- Sr₂CaB₂Se₆ (C2/m, No. 12): HSE06 average distance from the Sr site to its 9 nearest neighbors 3.410 Å